Simulation summary

formula, symmetry, system, method, remark, result, measured
Y₂CCl₃, No. 12, -, r²SCAN+D4, -, net magnetization 0.0 Bohr magnetons per atom, -
CsTaN₂, No. 122, -, r²SCAN+rVV10, -, ρ 6.78 g/cm3; decomposition energy ΔE_d (compound minus competing phases) -256 meV atom⁻¹; E_coh 5.85 eV per atom, -
Cs₅TaCu₂P₄, No. 14, -, DFT-r2SCAN, -, average volume per atom 34 Å^3/atom, -
YSn₄O(PO₄)₃, No. 173, -, DFT-HSE06, -, theoretical electronic band gap 4.4 eV, -
SrLuTcH6, P3m1, -, DFT-r2SCAN, -, net magnetization 0.0 Bohr magnetons per atom, -
orthorhombic magnesium silicon nitride, No. 33, -, evGW0, -, theoretical electronic band gap 6.5 eV, band gap 5.6 eV (X-ray emission and absorption)
RbICl, No. 139, "gap: HSE06, wavelength: 589, thickness: 500", "an independent-particle absorption spectrum (r²SCAN+rVV10, shifted to HSE06's gap)", on HSE06's gap, α at λ = 589 nm 0.00 per μm; maximum theoretical power conversion efficiency (PCE) of a solar absorber layer 500 nm thick 1.2 %; RI at 589 nm 2.07; birefringence at 589 nm 1.062, -
Be2B2O3, I41/amd, -, DFT-r2SCAN, -, ρ 3.01 g/cm3; decomposition energy ΔE_d (compound minus competing phases) 408 meV atom⁻¹; E_coh 6.01 eV per atom, -
chalcopyrite In₀.₅Ga₀.₅P, -, -, r²SCAN+rVV10, -, ρ 4.53 g/cm3; decomposition energy ΔE_d (compound minus competing phases) 11 meV atom⁻¹; E_coh 3.62 eV per atom, -
Th3Tl5, Cmcm, -, "r²SCAN+rVV10, from the Fermi surface", -, direction-averaged plasma frequency 2.63 eV, -
MoCoB₄, No. 51, -, DFT-r2SCAN, -, average volume per atom 9 Å^3/atom, -
Ba₃Hf₃GeS₁₀, No. 2, -, r²SCAN+rVV10, -, net magnetization 0.0 Bohr magnetons per atom, -
CsMoO₂(AsO₄), No. 70, -, r²SCAN with independent particles and HSE06's gap, -, high-frequency dielectric constant ε_∞ in the independent-particle approximation 3.48; Abbe number V_d 28.6; polarization anisotropy of the absorption onset 0.26 eV; maximum theoretical power conversion efficiency (PCE) of a solar absorber layer 500 nm thick 0.0 %; α at λ = 589 nm 0.00 per μm, -
Y2TiSiO7, Cm, -, DFT-r2SCAN, -, net magnetization 0.0 Bohr magnetons per atom, -
KNaTe, Pnma, -, r²SCAN+rVV10, -, "lowest optic-mode frequency ω_opt,min 46 cm^-1; highest zone-centre phonon wavenumber with the longitudinal-optical (LO) correction 191 cm^-1; Na vibrational wavenumber (in phase with its own images) 155 cm^-1", -
YRu₂B₂C, No. 139, -, DFT-PBE, -, ρ 7.21 g/cm3; decomposition energy ΔE_d (compound minus competing phases) 139 meV atom⁻¹; E_coh 6.66 eV per atom; Fermi-level density of states 0.79 per eV per atom, -
BaAl₂Ge₂O₈, No. 148, -, DFT-HSE06, -, theoretical electronic band gap 5.7 eV, -
K2Hg5Se6, P1, -, DD-RSH-CAM with spin-orbit coupling, -, theoretical energy by which the lowest direct gap exceeds the band gap with the DD-RSH-CAM functional 0.00 eV, -
tungstia, No. 14, -, DFT-r2SCAN, -, ρ 7.25 g/cm3; E_coh 6.44 eV per atom, "WO3 (triclinic, P-1): density 7.16 g/cm³, cohesive energy 6.3084 eV per atom (0 K)"
LiSr₂NF₂, No. 71, -, DFT-r2SCAN, -, nuclear quadrupole resonance (NQR) frequency of lithium-7 0.337 MHz; quadrupole coupling constant C_Q of ⁷Li 0.673 MHz, -
chalcopyrite CdSiAs2, I-42d, -, r²SCAN+rVV10, -, average volume per atom 24 Å^3/atom, -
LaMgSbO, No. 129, -, DFT-r2SCAN, -, ρ 5.46 g/cm3; decomposition energy ΔE_d (compound minus competing phases) 152 meV atom⁻¹; E_coh 4.86 eV per atom, -
CaPdF₄, No. 140, -, DFT-r2SCAN, -, B_0 86 GPa, -
Li₂Al₂SiS₆, No. 43, wavelength: 1064, "at 1064 nm, r²SCAN carried to HSE06's gap by Miller's rule", -, effective nonlinear coefficient d_eff at 1064 nm in the optimum phase-matching direction 1.18 pm/V; d_eff²/n³ for phase-matched SHG at 1064 nm 0.17 pm²/V²; d_powder(1064 nm) 2.41 pm/V; maximum SHG coefficient d for parallel pump and harmonic polarizations at 1064 nm 4.24 pm/V, -
Au₂Se, No. 224, -, DFT-r2SCAN, -, ε_∞ 6.54; lowest optical phonon frequency at Γ 22 cm^-1; highest zone-centre phonon wavenumber with the longitudinal-optical (LO) correction 271 cm^-1; Pekar factor 1/ε_∞ − 1/ε_0 0.0080, -
BaRhSi₃, No. 107, -, "PET-OMat, Reuss's bound at 300 K, on a structure that the potential relaxed and DFT didn't", -, MLFF Reuss bound on the bulk modulus at T = 300 K 93 GPa, -
Li₂ZnS₂, No. 115, -, r²SCAN+rVV10, -, ρ 2.85 g/cm3; decomposition energy ΔE_d (compound minus competing phases) 104 meV atom⁻¹; E_coh 3.41 eV per atom, -
RbCaBi, No. 62, -, DFT-HSE06, -, theoretical electronic band gap 1.3 eV, -
ABW-type RbAlSiO₄, -, -, DFT-r2SCAN, -, average volume per atom 15 Å^3/atom, -
Cu₄CdIn, No. 216, -, DFT-r2SCAN, -, heat of formation 0.0 eV per atom, -
PbThTe, No. 139, -, DFT-PBEsol, -, heat of formation -0.9 eV per atom, -
LaIrB, No. 14, -, "PBE, from the Fermi surface", -, direction-averaged plasma frequency 1.96 eV, -